Computed values

[r2SCAN ΔSCF on r2SCAN+rVV10 geometries] uncovered (111) face of platinum, O atom (in OH; bonded to H, and to 2 Pt of the surface) of the adsorbed product of the step H2O → OH* + H* (H2O dissociates at a bond to H), coverage = 0.94/nm2 (remark: the program warned about the relaxation's electronic state; the product may have lower forms): O 1s BE (vs. E_F, one-point calibration to experiment) = 530.37 eV
[HSE06 ΔSCF on r2SCAN+rVV10 geometries] amine-functionalized monoclinic HfO2(001) bearing 3.8 bridging NH2 and 3.8 bridging OH groups per square nanometer, surface O atom (bonded to 2 Hf; accepting an H bond from O; 0.7 Å below the adsorbate-free surface's top heavy atom) beside reacted O3 (split into HO2 (with H from the slab, on Hf) and H2NO (with NH2 from the slab, with no bond to the surface)), coverage = 0.95/nm2 (remark: its lab check passed, but had no case like this; the surface is metastable, as it has a lower form; other products may be lower): O 1s core ionization energy (relative to the vacuum level of the surface with no adsorbate, calibrated using one experimental peak) = 533.98 eV, O 1s relative binding energy (substrate line set to zero) = -0.72 eV
[r2SCAN ΔSCF on r2SCAN+rVV10 geometries] Ge(100)-(2×1) slab with one OH at the same end of every dimer in a row and one H at the opposite end, surface O atom (bonded to H, and to Hf of the adsorbate; 0.2 Å below the adsorbate-free surface's top heavy atom) beside reacted Hf(NMe2)4 (turned into C8H26HfN4O (with H2O from the slab, on Ge and O)), coverage = 0.78/nm2 (remark: its lab check passed, but had no case like this; other products may be lower): O 1s core ionization energy (relative to the vacuum level of the surface with no adsorbate, calibrated using one experimental peak) = 534.79 eV
[HSE06 ΔSCF on r2SCAN+rVV10 geometries] bare amorphous Al2O3, surface O atom (bonded to 2 Al; 2.8 Å below the adsorbate-free surface's top heavy atom) beside intact adsorbed RuCp2, coverage 0.90 per nm² (remark: its lab check passed, but had no case like this; one small patch, and a learned potential made the glass; a bond of the surface opens): O 1s core ionization energy (relative to the vacuum level of the surface with no adsorbate, calibrated using one experimental peak) = 536.05 eV, O 1s relative binding energy (substrate line set to zero) = -0.77 eV
[LAK ΔSCF on r2SCAN geometries] monoclinic HfO2(001) between TaN(001) electrodes, O atom (bonded to 4 Hf at 2.12 to 2.21 Å; 2.6 Å from the defect's centre; 4.6 Å into the monoclinic HfO2(001) from the electrode's outer plane) at an O vacancy (2.0 Å into the monoclinic HfO2(001) from the electrode's outer plane) in a stack (remark: atoms' shifts narrowly missed their lab check; one small model of the interface; the stack has a lower, rebuilt form; atoms move off their sites; the oxide's binding energies are probably too high): O 1s core-electron binding energy (CEBE) from the Fermi level, with one-line calibration to experiment = 532.32 eV
[HSE06 ΔSCF on r2SCAN+rVV10 geometries] α-cristobalite SiO2(101) with surface Si-H at 4.9 per square nanometre, O atom (in C2H5O2; bonded to H and C; donating an H bond to O) of reacted acetic acid (turned into C2H5O2 (with H from the slab, on Si)), coverage = 0.61/nm2 (remark: its lab check passed, but had no case like this; other products may be lower): O 1s core ionization energy (relative to the vacuum level of the surface with no adsorbate, calibrated using one experimental peak) = 538.36 eV, O 1s relative binding energy (substrate line set to zero) = 0.73 eV
[HSE06 ΔSCF on r2SCAN+rVV10 geometries] AlN(10-10), with one OH on each top Al and one H on each top N, surface O atom (bonded to Al, and to W of the adsorbate; level with the adsorbate-free surface's top heavy atom) beside the adsorbed product of the step O-H* + WF6 → O-WF5* + HF, coverage 1.08 per nm² (remark: its lab check passed, but had no case like this; the surface is metastable, as it has a lower form; the product may have lower forms): O 1s core ionization energy (relative to the vacuum level of the surface with no adsorbate, calibrated using one experimental peak) = 537.11 eV
[r2SCAN ΔSCF on r2SCAN+rVV10 geometries] bare GaN (10-10) substrate, O atom (bonded to 2 O) of intact adsorbed O3, coverage = 1.01/nm2 (remark: its lab check passed, but had no case like this; at best metastable, as a reacted form is lower; less sure, as electrons probably drifted into a level that the hole pulls down): O 1s core ionization energy (relative to the vacuum level of the surface with no adsorbate, calibrated using one experimental peak) = 538.30 eV
[r2SCAN ΔSCF] orthorhombic Hf0.5Zr0.5O2 film between (001)-oriented tungsten electrodes, O atom (bonded to 2 Hf at 2.11 to 2.26 Å and 2 Zr at 2.20 to 2.32 Å; 2.7 Å from the defect's centre; 3.8 Å into the orthorhombic Hf0.5Zr0.5O2 from the electrode's outer plane that the polarization points towards) at an O vacancy (4.1 Å into the orthorhombic Hf0.5Zr0.5O2 from the electrode's outer plane that the polarization points towards) in a stack (remark: atoms' shifts narrowly missed their lab check; one small model of the interface; the oxide's binding energies are probably too high): O 1s core-electron binding energy (CEBE) from the Fermi level, with one-line calibration to experiment = 531.20 eV
[PBEsol ΔSCF on r2SCAN+rVV10 geometries] bare (0001)-oriented slab of hexagonal La2O3, O atom (bonded to C, and to 3 La of the surface) of intact adsorbed Mo(CO)6, coverage = 0.83/nm2 (remark: its lab check passed, but had no case like this; a bond of the surface opens; a little less sure, as it converged slowly): O 1s core ionization energy (relative to the vacuum level of the surface with no adsorbate, calibrated using one experimental peak) = 535.71 eV
[PBEsol ΔSCF on r2SCAN+rVV10 geometries] hydroxylated anatase TiO2(001) at a terminal OH coverage of 4.7 nm⁻², surface O atom (bonded to H and Ti, and to In of the adsorbate; donating an H bond to O; 0.1 Å below the adsorbate-free surface's top heavy atom) beside intact adsorbed InMe3, coverage = 0.78/nm2 (remark: its lab check passed, but had no case like this; the real surface's full reconstruction is left out): O 1s core ionization energy (relative to the vacuum level of the surface with no adsorbate, calibrated using one experimental peak) = 536.42 eV, O 1s relative binding energy (substrate line set to zero) = 0.74 eV
[r2SCAN ΔSCF on r2SCAN+rVV10 geometries] Ru(0001)-(2×2) with 0.25 ML of O in hcp sites, surface O atom (bonded to 3 Ru, and to Hf of the adsorbate; 0.1 Å above the adsorbate-free surface's top heavy atom) beside intact adsorbed Hf(NEt2)4, coverage = 0.57/nm2 (remark: its lab check passed, but had no case like this): O 1s BE (vs. E_F, one-point calibration to experiment) = 530.39 eV
[r2SCAN ΔSCF on r2SCAN+rVV10 geometries] hydroxylated m-ZrO2(-111) at a bridging OH coverage of 4.5 nm⁻², surface O atom (bonded to 3 Zr, and to Zr of the adsorbate; 1.0 Å below the adsorbate-free surface's top heavy atom; one of 2 alike) beside the adsorbed product of the step O-H* + O-Zr(NMe2)3* → (O)2Zr(NMe2)2* + HNMe2 (earlier: Zr(NMe2)4 binds at O-H and loses NMe2 as HNMe2), coverage = 0.75/nm2 (remark: its lab check passed, but had no case like this; the product may have lower forms): O 1s core ionization energy (relative to the vacuum level of the surface with no adsorbate, calibrated using one experimental peak) = 534.26 eV, O 1s relative binding energy (substrate line set to zero) = -0.41 eV, initial-state contribution to the substrate-referenced oxygen 1s binding-energy shift = -0.28 eV, core-hole screening contribution to the O 1s BE shift relative to the substrate signal = -0.13 eV
[RPBE ΔSCF on r2SCAN+rVV10 geometries] Ir(111), with a quarter layer of O in fcc hollows (2×2), O atom (bonded to C; O-C 1.18 Å; one of 2 alike) of intact adsorbed dicobalt hexacarbonyl tert-butylacetylene, coverage 0.98 per nm² (remark: its lab check passed, but had no case like this; at best metastable, as a reacted form is lower): O 1s BE (vs. E_F, one-point calibration to experiment) = 531.09 eV
[r2SCAN ΔSCF on r2SCAN+rVV10 geometries] bare β-Ga2O3(010), surface O atom (bonded to 2 Ga, and to C of the adsorbate; 0.9 Å above the adsorbate-free surface's top heavy atom) beside intact adsorbed HCOOH, coverage 0.73 per nm² (remark: its lab check passed, but had no case like this; the surface is metastable, as it has a lower form; at best metastable, as a reacted form is lower; a bond of the surface opens): O 1s core ionization energy (relative to the vacuum level of the surface with no adsorbate, calibrated using one experimental peak) = 537.71 eV, O 1s relative binding energy (substrate line set to zero) = 1.37 eV, initial-state contribution to the substrate-referenced oxygen 1s binding-energy shift = 1.10 eV, core-hole screening contribution to the O 1s BE shift relative to the substrate signal = 0.27 eV
[HSE06 ΔSCF on r2SCAN+rVV10 geometries] bare Cu2O(111), O atom (bonded to H and C, and to Cu of the surface; donating an H bond to O) of intact adsorbed iPrOH, coverage 0.81 per nm² (remark: its lab check passed, but had no case like this; another termination may be more stable; the surface is metastable, as it has a lower form; includes a rearrangement of the slab): O 1s core ionization energy (relative to the vacuum level of the surface with no adsorbate, calibrated using one experimental peak) = 538.57 eV, O 1s relative binding energy (substrate line set to zero) = 2.90 eV